| crystal | system | method | result |
|---|---|---|---|
| gaseous C2F5Cl⁺ | doublet, cation of: chloropentafluoroethane | ωB97X-D3(BJ) | per-atom F Hirshfeld charge 0.05 e; least positive carbon partial atomic charge (Hirshfeld) 0.23 e; maximum Hirshfeld partial charge among the C atoms 0.32 e; Hirshfeld charge q(Cl) 0.23 e; Hirshfeld spin population per F atom 0.08; lowest Hirshfeld spin population on a single C atom 0.21 |
| gaseous C6F14 | name: perfluorohexane | ωB97X-D3(BJ) | per-atom F Hirshfeld charge -0.07 e; least positive carbon partial atomic charge (Hirshfeld) 0.13 e; maximum Hirshfeld partial charge among the C atoms 0.22 e |
| gaseous CF3SH | name: trifluoromethanethiol | ωB97X-D3(BJ) | per-atom F Hirshfeld charge -0.08 e; Hirshfeld charge q(C) 0.19 e; net charge on the SH group from Hirshfeld population analysis 0.06 e |
| gaseous (CF3)2CO | name: hexafluoroacetone | ωB97X-D3(BJ) | per-atom F Hirshfeld charge -0.06 e; least positive carbon partial atomic charge (Hirshfeld) 0.10 e; maximum Hirshfeld partial charge among the C atoms 0.21 e; Hirshfeld charge q(O) -0.16 e |